Computed values

When La2SnBr2 [P-3m1] is calculated with r2SCAN+D3(BJ), the formation energy is -1.79 eV/atom.
We ran DFT-r2SCAN on CHfN3Zr3 [P4/mmm] and found that its formation energy is -1.76 eV/atom.
We ran DFT-PBEsol on AuIn2Ir11Sc2 [I4/mmm] and found that its formation energy is -0.22 eV/atom.
When CoPt2Sc3 [P4/mmm] is calculated with DFT-PBEsol, the formation energy is -0.92 eV/atom.
When NiAu3In [I4mm] is calculated with DFT-PBEsol, the formation energy is -0.01 eV/atom.
We ran DFT-r2SCAN on BiCuS [P1] and found that its formation energy is -0.18 eV/atom.
When AsBiSe [Pnma] is calculated with DFT-PBEsol, the formation energy is -0.15 eV/atom.
We ran optB88-vdW on Cu4Ir5Ni [P3m1] (remark: doubtful: it includes the strain energy of another functional's geometry) and found that its formation energy is 0.12 eV/atom.
We ran DFT-HSE06 on CuInSe [R-3m] (remark: doubtful: it includes the strain energy of another functional's geometry) and found that its formation energy is -0.06 eV/atom.
We ran DFT-HSE06 on AuMgRbTe2 [Cmme] (remark: doubtful: it includes the strain energy of another functional's geometry) and found that its formation energy is -0.87 eV/atom.
When FeRh4Zr [F-43m] is calculated with DFT-r2SCAN, the formation energy is -0.25 eV/atom.
When Ca3MgGe6 [Pm] is calculated with DFT-r2SCAN, the formation energy is -0.28 eV/atom.
We ran DFT-r2SCAN on AlAs4In3 [R-3m] and found that its formation energy is -0.17 eV/atom.
When Mg2CrTaN4 [P2/m] is calculated with DFT-PBEsol, the formation energy is -1.08 eV/atom.
We ran r2SCAN-L on CoPd2 [C2/m] (ferromagnetic configuration) (remark: doubtful: it includes the strain energy of another functional's geometry) and found that its formation energy is 0.03 eV/atom.
When CdF6GaIn [P312] is calculated with DFT-PBEsol, the formation energy is -2.24 eV/atom.
When PbSi4C [P3m1] is calculated with DFT-r2SCAN (remark: doubtful: it includes the strain energy of another functional's geometry), the formation energy is 0.29 eV/atom.
When AlCl4Hg2Tl [Cm] is calculated with DFT-r2SCAN, the formation energy is -1.19 eV/atom.
We ran DFT-HSE06 on BeTe7Zn6 [R3] and found that its formation energy is -0.59 eV/atom.
When KLi2IrH6 [P-3m1] is calculated with DFT-HSE06, the formation energy is -0.49 eV/atom.
When K2Ca2SbBi [P4mm] is calculated with PET-OMAD-S (machine-learned potential), the formation energy is -0.76 eV/atom.
We ran DFT-HSE06 on Lu2NbO8V [I-4m2] and found that its formation energy is -3.18 eV/atom.
We ran TM on Al2AsGa2Sb3 [C2] (remark: doubtful: the cell isn't fully relaxed) and found that its formation energy is -0.12 eV/atom.
We ran DFT-r2SCAN on NbCrPt6 [P4/mmm] and found that its formation energy is -0.55 eV/atom.
When tetragonal Ru2Si3 [P-4c2] is calculated with DFT-r2SCAN, the formation energy is -0.59 eV/atom.
We ran PET-OMat-S (machine-learned potential) on Al3AsGa3N3P2 [P1] and found that its formation energy is -0.50 eV/atom.
When Cu2GaS4Sc [I-4] is calculated with DFT-r2SCAN, the formation energy is -1.03 eV/atom.
We ran rVV10 on BrFPb [Cmcm] (relaxed from Cmcm) and found that its formation energy is -1.83 eV/atom.
We ran DFT-r2SCAN on Al3La3RhSn2 [P-62m] and found that its formation energy is -0.79 eV/atom.
We ran AM05 on GaSiTa6 [P-6m2] (remark: doubtful: it includes the strain energy of another functional's geometry) and found that its formation energy is -0.07 eV/atom.
When Co2FeGa2HfIr2 [P-4m2] is calculated with DFT (LDA), the formation energy is -0.43 eV/atom.
We ran PET-OMat-S (machine-learned potential) on Ba4SiSn8TlZn6 [I-42m] and found that its formation energy is -0.36 eV/atom.